Calculated properties

We ran RPBE//r²SCAN+rVV10 on a neutral Si atom on Al's site in clean AlN(10-10) (1.23 nm² cell) (remark: r2SCAN+rVV10 missed its lab check) and found that its E_seg(6→surface), negative = favourable is -0.97 eV, its 6th-to-2nd-layer segregation energy, negative when segregation is favoured is -1.21 eV, its ΔE_seg from layer 6 to layer 3, negative when the atom prefers layer 3 is -0.43 eV and its segregation energy from the sixth to the fourth atomic layer, negative if favourable is -0.40 eV.
When a neutral P atom on Ge's site in H-covered Ge(110) (1.36 nm² cell) is calculated with rev-vdW-DF2//r²SCAN+rVV10 (remark: r2SCAN+rVV10 missed its lab check), the E_seg(6→surface), negative = favourable is 0.06 eV, the 6th-to-2nd-layer segregation energy, negative when segregation is favoured is 0.09 eV, the ΔE_seg from layer 6 to layer 3, negative when the atom prefers layer 3 is 0.03 eV, the segregation energy from the sixth to the fourth atomic layer, negative if favourable is 0.00 eV and the segregation energy from the sixth atomic layer to the top atomic layer, with that site's H gone to the gas as ½ H2 (negative if favourable) is -1.00 eV.
When a neutral In atom on Ga's site in clean GaN(10-10), strained by +3.0% in its plane (1.40 nm² cell) is calculated with r²SCAN+rVV10 (remark: this method missed its lab check), the E_seg(6→surface), negative = favourable is -0.16 eV, the 6th-to-2nd-layer segregation energy, negative when segregation is favoured is 0.00 eV, the ΔE_seg from layer 6 to layer 3, negative when the atom prefers layer 3 is -0.15 eV and the segregation energy from the sixth to the fourth atomic layer, negative if favourable is -0.01 eV.
When a neutral In atom on Al's site in unpassivated clean AlN(10-10) surface (1.23 nm² cell) is calculated with r²SCAN+rVV10 (remark: this method missed its lab check), the E_seg(6→surface), negative = favourable is -0.73 eV, the 6th-to-2nd-layer segregation energy, negative when segregation is favoured is 0.06 eV, the ΔE_seg from layer 6 to layer 3, negative when the atom prefers layer 3 is -0.18 eV and the segregation energy from the sixth to the fourth atomic layer, negative if favourable is -0.02 eV.
We ran RPBE//r²SCAN+rVV10 on a neutral In atom on Si's site in H-covered Si(110) (1.25 nm² cell) (remark: r2SCAN+rVV10 missed its lab check) and found that its segregation energy from the sixth atomic layer to the top atomic layer (negative if favourable) is 0.09 eV, its segregation energy from the sixth atomic layer to the second atomic layer (negative if favourable) is -0.12 eV, its segregation energy from the sixth atomic layer to the third atomic layer (negative if favourable) is -0.03 eV, its segregation energy from the sixth atomic layer to the fourth atomic layer (negative if favourable) is -0.02 eV and its segregation energy from the sixth atomic layer to the top atomic layer, with that site's H gone to the gas as ½ H2 (negative if favourable) is -0.53 eV.
We ran HSE06-D3(BJ)//r²SCAN+rVV10 on a neutral P atom on N's site in unpassivated clean GaN(10-10) surface (1.32 nm² cell) (remark: r2SCAN+rVV10 missed its lab check) and found that its E_seg(6→surface), negative = favourable is -2.13 eV, its 6th-to-2nd-layer segregation energy, negative when segregation is favoured is -0.51 eV, its ΔE_seg from layer 6 to layer 3, negative when the atom prefers layer 3 is -0.29 eV and its segregation energy from the sixth to the fourth atomic layer, negative if favourable is -0.05 eV.
When a neutral O atom on N's site in pristine GaN(10-10) surface with +3.0% strain applied in the surface plane (1.40 nm² cell) is calculated with HSE06-D3(BJ)//r²SCAN+rVV10 (remark: r2SCAN+rVV10 missed its lab check; its electronic state is in doubt; may include the trapping of the dopant's carrier), the E_seg(6→surface), negative = favourable is -1.73 eV, the 6th-to-2nd-layer segregation energy, negative when segregation is favoured is -0.47 eV and the ΔE_seg from layer 6 to layer 3, negative when the atom prefers layer 3 is -0.61 eV.